Computed values

Crystal & Space group & Functional & Result \\
\hline
SrPb$_3$Cu$_2$O$_6$ (strontium lead copper oxide) & C2 & DFT (r2SCAN) & density 8.645 g/cm³; mean distance to the nearest neighbour 2.154 Å; lattice constant a 5.287 Å; lattice constant b 12.89 Å; lattice constant c 5.285 Å; β of the conventional cell 96.21 ° \\
AgGa$_3$As$_2$Se$_2$ & P$\bar{4}$m2 & DFT (r2SCAN) & lattice constant a 3.995 Å; lattice constant c 11.96 Å \\